Calculated properties

Formula & Symmetry & Functional & Result \\
\hline
YbBeF4 & P21/c & r²SCAN & gap slope with pressure 24.1 meV/GPa; theoretical gap slope with log volume -1.87 eV; theoretical least direct gap slope with log volume -1.90 eV; hydrostatic bulk modulus 77.5 GPa \\
Cs$_2$RbNp$_3$O$_{12}$ & R-3m & r²SCAN & electrons per atom (filled shells, Np 5f) 3.5; band centre from the valence band top (filled shells, Np 5f) -2.20 eV; electrons per atom (filled shells, O 2p) 4.4; band centre from the valence band top (filled shells, O 2p) -2.34 eV \\
Sr(BF$_4$)F & C2/c & r²SCAN shifted to the HSE06 gap & refractive index at long wavelengths 1.30; electronic permittivity 1.70; refractive index at 589 nm 1.31; birefringence at long wavelengths 0.022; birefringence at 589 nm 0.023; Abbe number 120 \\
Cr$_2$Pd$_4$Cu$_3$ & C2/m & r²SCAN & energy of formation -0.11 eV/atom \\
InSn & P4/mmm & r²SCAN & states at Fermi level with spin-orbit coupling 0.50 per eV per atom \\
alluaudite-like Na$_3$In$_2$(PO$_4$)$_3$ & - & r²SCAN & bulk over shear modulus 1.92; longitudinal sound speed 6.10 km/s; transverse sound speed 3.38 km/s; mean sound speed 3.76 km/s; Debye temperature 490 K; minimum lattice thermal conductivity 1.4 W/(m K) \\
Ca$_2$BiAlO$_6$ & P2$_1$/c & r²SCAN & elastic constant (C44) 108 GPa; elastic constant (C55) 86.0 GPa; elastic constant (C66) 80.1 GPa; elastic constant (C15) 4.5 GPa; elastic constant (C25) 12.0 GPa; elastic constant (C35) -15.5 GPa \\
Sr$_8$Ga$_2$Al & C2/m & r²SCAN & net moment 0.09 μB/atom \\
ordered Cs$_{0.5}$Rb$_{0.5}$InI$_3$ & R3 & r²SCAN+rVV10 & field gradient Vzz (Cs) 2.02 ×10²¹ V/m²; field gradient's asymmetry (Cs) 0.00; quadrupole coupling size (Cs) 0.168 MHz; highest NQR line (Cs) 0.036 MHz; field gradient Vzz (Rb) 1.20 ×10²¹ V/m²; field gradient's asymmetry (Rb) 0.00 \\
ordered Sr$_{0.5}$Ca$_{0.5}$ClF & P4/nmm & r²SCAN & electron mass (in the ab plane) 0.49 m_e; electron mass (along c) 1.2 m_e \\
Lu$_6$Si$_4$O$_{17}$ & P2/c & r²SCAN & electrons per atom (filled shells, Lu 5d) 1.1; band centre from the valence band top (filled shells, Lu 5d) -2.95 eV; electrons per atom (filled shells, Lu 4f) 14; band centre from the valence band top (filled shells, Lu 4f) -1.70 eV; electrons per atom (filled shells, Si 3p) 0.9; band centre from the valence band top (filled shells, Si 3p) -4.31 eV \\
TaCo$_3$ & I4/mmm & r²SCAN & absorption of a small sphere in water (400 to 700 nm) 7.3 μm²/μm³; absorption of a small sphere in water (700 to 1350 nm) 3.3 μm²/μm³ \\
TlPbInCl6 & P312 & r²SCAN+rVV10 & distance to the next valence band 0.64 eV \\
β-ZrF$_4$ & - & r²SCAN & elastic constant (C44) 100 GPa; elastic constant (C55) 81.7 GPa; elastic constant (C66) 85.3 GPa; elastic constant (C15) -30.4 GPa; elastic constant (C25) -7.4 GPa; elastic constant (C35) -24.4 GPa \\
RbEu2F8 & C2/m & r²SCAN & mean Bader basin volume (Rb) 24.1 Å³; mean Bader basin volume (Eu) 13.5 Å³; mean Bader basin volume (F) 14.3 Å³ \\
Sr2Ni4ZnSb3 & P-4m2 & r²SCAN & electrons per atom (filled shells, Sb 5p) 4.1; band centre from the Fermi level (filled shells, Sb 5p) -3.46 eV \\
Sr3Ga2P4 & C2/c & r²SCAN & elastic constant (C11) 97.7 GPa; elastic constant (C12) 25.5 GPa; elastic constant (C13) 36.0 GPa; elastic constant (C22) 125 GPa; elastic constant (C23) 29.3 GPa; elastic constant (C33) 85.1 GPa \\
CsH2PO4 & P21/m & HSE & theoretical least direct gap 7.19 eV; theoretical band gap with spin-orbit coupling 7.10 eV \\
PaOICl & R3m & r²SCAN+rVV10 & bulk over shear modulus 2.13; longitudinal sound speed 3.29 km/s; transverse sound speed 1.77 km/s; mean sound speed 1.97 km/s; Debye temperature 203 K; minimum lattice thermal conductivity 0.45 W/(m K) \\
Pd$_{14}$CuBi & Amm2 & r²SCAN & theoretical band gap with spin-orbit coupling 0.00 eV \\
ordered Hf$_{0.5}$Ti$_{0.5}$Pt$_3$ & P4/mmm & r²SCAN & interband ε2 (0.5 eV) 22; interband ε2 (0.75 eV) 18; interband ε2 (1 eV) 27; interband ε2 (1.25 eV) 30; interband ε2 (1.5 eV) 25; interband ε2 (2 eV) 38 \\
Nb$_3$As$_2$ & P4/m & r²SCAN & mean Bader basin volume (Nb) 15.3 Å³; mean Bader basin volume (As) 20.2 Å³ \\
BaZn2Ga3 & P6/mmm & r²SCAN & mean Bader charge (Ba) 1.17 e; mean Bader charge (Zn) -0.09 e; mean Bader charge (Ga) -0.33 e \\
La$_2$Ni$_3$CuP$_4$ & P-4m2 & r²SCAN & reflectance (450 nm) 45 %; reflectance (550 nm) 44 %; reflectance (633 nm) 45 %; reflectance (650 nm) 46 % \\
YPt2Zn3 & P6/mmm & r²SCAN & states at the Fermi level 0.44 per eV per atom \\
CH$_3$Cl & Cmc2$_1$ & r²SCAN+rVV10 shifted to the HSE06 gap & onset of direct absorption at 1 per μm 7.28 eV; theoretical onset above band gap 0.13 eV; onset of direct absorption at 10 per μm 7.72 eV; direct absorption at 589 nm 0.00 per μm; efficiency of an ideal solar cell 0.5 μm thick by direct absorption 0.0 % \\
Mg$_6$IrPt$_5$ & P2/m & r²SCAN & states at the Fermi level per eV per atom of its element (Ir 5d) 0.42; states at the Fermi level per eV per atom of its element (Pt 5d) 0.14 \\
Ca$_2$AlVO$_6$ & C2/m & r²SCAN & energy of formation -3.12 eV/atom \\
NaLiUBr6 & P-31c & r²SCAN+U & mean Bader charge (Na) 0.89 e; mean Bader charge (Li) 0.92 e; mean Bader charge (U) 2.27 e; mean Bader charge (Br) -0.68 e \\
orthorhombic perovskite SrRhO$_3$ & - & HSE & sizes of the largest moments within atomic spheres (Rh) 0.53 μB; sizes of the largest moments within atomic spheres (O) 0.12 μB \\
Y$_2$CoRh & P4/mmm & r²SCAN & interband ε2 (0.5 eV) 46; interband ε2 (0.75 eV) 33; interband ε2 (1 eV) 30; interband ε2 (1.25 eV) 27; interband ε2 (1.5 eV) 21; interband ε2 (2 eV) 15 \\
Ge$_4$As$_2$Te$_7$ & R-3m & r²SCAN+rVV10 & gap slope with pressure -55.2 meV/GPa; theoretical gap slope with log volume 2.16 eV; theoretical least direct gap slope with log volume 4.74 eV; hydrostatic bulk modulus 39.2 GPa \\